Computed values

When In2Ga2Se3Te (space group Pm) is calculated with rVV10, the lowest Γ-point phonon frequency excluding acoustic modes (imaginary reported as negative) is 17.16 1/cm. We ran PET-OMat-S (machine-learned potential) on rhombohedral Cs4ZnAs2 (space group R-3m) and found that its lowest Γ-point phonon frequency excluding acoustic modes (imaginary reported as negative) is 16.58 1/cm. When IrNi4Zn5 (space group P4/mmm) is calculated with PET-OMat-S (machine-learned potential), the lowest Γ-point phonon frequency excluding acoustic modes (imaginary reported as negative) is 67.37 1/cm. When trigonal LaCu2InO4 (space group P-3m1) is calculated with DFT-PBEsol, the lowest Γ-point phonon frequency excluding acoustic modes (imaginary reported as negative) is 29.53 1/cm.